Calculations on thermal atomic layer deposition of Rh on Rh(111) using Rh(CH₂CHCH₂)₃, CH₃CH₂I and H₂, pulsed in that order (doses: 10 Pa for 2 s then 100 Pa for 10 s then 100 Pa for 10 s, with 5 s purges) with a mean-field microkinetic model on r2SCAN+rVV10//rev-vdW-DF2 (worse than guessing on published processes) (remark: this model missed its lab check; the model has no sink for the precursor's carbon, so any that stays limits growth; the slab's lower magnetic state isn't used; self-limited growth) yield a net growth per cycle of rhodium at a deposition temperature of 100 °C of 0.51 atoms/nm², a net growth per cycle of rhodium at a deposition temperature of 200 °C of 1.3 atoms/nm², a net growth per cycle of rhodium at a deposition temperature of 300 °C of 1.3 atoms/nm² and a net growth per cycle of rhodium at a deposition temperature of 400 °C of 1.3 atoms/nm².